Computed values

Q: What does HSE06 give for Cu(In) in bixbyite In₂O₃ in Ia-3 (neutral defect with 2 unpaired electrons at the In(S₆) site)?
A: The separation between the copper atom and each of its 6 nearest oxygen atoms is 2.06 angstrom and the Cu–O stretching force constant for the 6 nearest O neighbors is 1.8 eV/Å².

Task: estimate the PBEsol result for Cuᵢ in MgO in Fm-3m (q = +1).
Answer: separation between the copper atom and each of its 4 nearest oxygen atoms 1.95 angstrom and separation between the copper atom and each of its 4 nearest magnesium atoms 2.18 angstrom